We ran TM on the Pt_{Ni} defect in HfNbNiGe₂ in C2/m (1 in 6) and found that its density of states within about 0.4 eV of the Fermi energy is 0.497 states/eV per atom.
When Y₄Zn₃Ga in R-3m is calculated with r2SCAN, the density of states within about 0.4 eV of the Fermi energy is 0.693 states/eV per atom, the G_VRH is 41.23 GPa, the Hill Young's modulus E_H is 102.6 GPa, the elastic modulus C11 is 130.0 GPa, the elastic modulus C12 is 39.88 GPa and the elastic modulus C13 is 31.57 GPa.
When the V_{Ga}⁰ defect (site 1 of 7) in Mg₃Ga₁₃ in Amm2 (32-atom cell) is calculated with LDA, the density of states within about 0.4 eV of the Fermi energy is 0.388 states/eV per atom.
We ran HSE06 on the V_{Ga}⁰ defect (5-fold site) in Sr₂MgGa₃Sn₄ in C222 (30-atom cell) and found that its density of states within about 0.4 eV of the Fermi energy is 0.326 states/eV per atom.
We ran r²SCAN+SOC on the Ga_{Ge} defect in Zr₄Ni₇Ge₆ in Im-3m (1 in 12) and found that its density of states within about 0.4 eV of the Fermi energy is 0.749 states/eV per atom.
We ran rev-vdW-DF2 on BaMg₆Sn₂ in P4/mmm and found that its density of states within about 0.4 eV of the Fermi energy is 0.305 states/eV per atom.
We ran HSE06 on PtPd9Bi2 in P4/mmm and found that its density of states within about 0.4 eV of the Fermi energy is 0.551 states/eV per atom.
We ran HSE06 on the Cu_{Au} defect in TiAu₂Al in Fm-3m (1 in 16) and found that its density of states within about 0.4 eV of the Fermi energy is 0.343 states/eV per atom.
We ran LDA on the V_{Te}⁰ defect (site 4 of 7) in HfZr₃SeTe₇ in Pm (24-atom cell) and found that its density of states within about 0.4 eV of the Fermi energy is 0.464 states/eV per atom.
We ran r²SCAN+SOC on the Hfᵢ⁰ defect in Hf₃C₂Sb in P6₃/mmc (36-atom cell) and found that its density of states within about 0.4 eV of the Fermi energy is 0.330 states/eV per atom.
When the Pd_{Ir} defect in D019 MoIr₃ (1 in 18) is calculated with r²SCAN+rVV10, the density of states within about 0.4 eV of the Fermi energy is 0.629 states/eV per atom.
When Ta₂W₄PS₉Se₂ in P1 (close pair) is calculated with HSE06+D3(BJ), the density of states within about 0.4 eV of the Fermi energy is 0.208 states/eV per atom.
When V₇Ru in Im-3m is calculated with optB88-vdW, the density of states within about 0.4 eV of the Fermi energy is 1.333 states/eV per atom.
We ran PBEsol+SOC on the Cr_{Al} defect in aluminum diboride in P6/mmm (12.5% Cr) and found that its density of states within about 0.4 eV of the Fermi energy is 0.191 states/eV per atom and its max. abs. orbital moment on a single atom is 0.002 μB.
When the Cu_{Pt} defect in LaPt₄Ag in F-43m (1 in 16) is calculated with r2SCAN, the density of states within about 0.4 eV of the Fermi energy is 0.567 states/eV per atom.
When the V_{Y}⁰ defect in Y₃GaO in Pm-3m (40-atom cell) is calculated with OFR2, the density of states within about 0.4 eV of the Fermi energy is 0.559 states/eV per atom.
When Ga substituting for Pt in MgScPtCu in F-43m (1 in 8) is calculated with r²SCAN+rVV10, the density of states within about 0.4 eV of the Fermi energy is 0.476 states/eV per atom.
When Mg₄ZrNb₃N₈ in R-3m is calculated with r2SCAN, the density of states within about 0.4 eV of the Fermi energy is 0.273 states/eV per atom.
We ran PBEsol on Ca₂Hf₃ZrIr₄ in C222 and found that its density of states within about 0.4 eV of the Fermi energy is 0.612 states/eV per atom and its E_mix (ref. CaHf₂Ir₂ and CaZr₂Ir₂, both I4/mmm) is 0.686 meV per atom.
When Sc₄S₃ in Cmmm is calculated with HSE06, the density of states within about 0.4 eV of the Fermi energy is 0.422 states/eV per atom.
We ran r2SCAN on a neutral V vacancy in Ta2Nb3VC3 in P3m1 (36-atom cell) and found that its density of states within about 0.4 eV of the Fermi energy is 0.431 states/eV per atom.
We ran r2SCAN on the Pb_{Ni} defect in PdNiGe in P4/nmm (1 in 8) and found that its density of states within about 0.4 eV of the Fermi energy is 0.445 states/eV per atom.
When SrLaIr in P3m1 is calculated with HSEsol, the density of states within about 0.4 eV of the Fermi energy is 0.394 states/eV per atom.
We ran vdW-DF-cx on the Al_{Zn} defect (5-fold site) in Sr₂PtZn₃Ga₄ in C222 (1 in 9) and found that its density of states within about 0.4 eV of the Fermi energy is 0.423 states/eV per atom.